r2SCAN predicts that LiBS2 (space group Pna21) has a magnetic moment of 0.0 μB per atom.
r2SCAN gives Ti2ZnSb3 (space group R3m) a magnetic moment of 0.0 μB per atom.
r2SCAN predicts that ZnP₃Cl₂ (space group P2) has a magnetic moment of 0.0 μB per atom.
r2SCAN gives Be₂GeO₄ (space group P-1) a magnetic moment of 0.0 μB per atom.
r2SCAN+rVV10 gives ordered Sr₀.₅Ca₀.₅S (space group R-3m) a magnetic moment of 0.0 μB per atom.
r2SCAN predicts that Na₁₂C₅N₁₀ (space group C2/m) has a magnetic moment of 0.0 μB per atom.
r2SCAN gives AlCu₅NiCsGe₂ (space group P3m1) a magnetic moment of 0.0 μB per atom.
r2SCAN predicts that Sc3SiC (space group Cmcm) (remark: the magnetic order is undecided) has a magnetic moment of 0.2 μB per atom.
r2SCAN gives MgBa₂O₂Cl₂ (space group I4/mmm) a magnetic moment of 0.0 μB per atom.
r2SCAN+rVV10 gives K2Si4O9 (space group P63/m) a magnetic moment of 0.0 μB per atom.
r2SCAN gives Ti₂B₂C (space group R-3m) a magnetic moment of 0.0 μB per atom.
r2SCAN predicts that Pt₁₂MgTm₃ (space group P4/mmm) (remark: 4f moments left out) has a magnetic moment of 0.0 μB per atom.
PBEsol predicts that Mg3V4Ru8Ge (space group Pm-3m) has a magnetic moment of 0.0 μB per atom.
r2SCAN predicts that AlSr₃NaSb₂Se₂ (space group P2/m) has a magnetic moment of 0.0 μB per atom.
r2SCAN predicts that Co₃Fe₂Si (space group P-3m1) has a magnetic moment of 1.8 μB per atom.
r2SCAN+rVV10 gives LiScU2O4Cl8 (space group C2) a magnetic moment of 0.0 μB per atom.
vdW-DF3-opt2 gives Ta₂Pb₃SeS₃ (space group R3m) a magnetic moment of 0.0 μB per atom.
r2SCAN predicts that tricalcium silicate (space group P6₃mc) has a magnetic moment of 0.0 μB per atom.
r2SCAN gives HfScC (space group Pnma) a magnetic moment of 0.2 μB per atom.
r2SCAN predicts that Sr₂BaAs₂ (space group P-3m1) has a magnetic moment of 0.0 μB per atom.
r2SCAN gives HfLa₂O₅ (space group Pnma) a magnetic moment of 0.0 μB per atom.
r2SCAN predicts that Mg₁₂TeS₁₁ (space group P2₁/m) has a magnetic moment of 0.0 μB per atom.
r2SCAN predicts that BaThAlP3 (space group Cmcm) has a magnetic moment of 0.0 μB per atom.
r2SCAN predicts that bixbyite vanadium sesquioxide (remark: the magnetic order is undecided) has a magnetic moment of 0.8 μB per atom.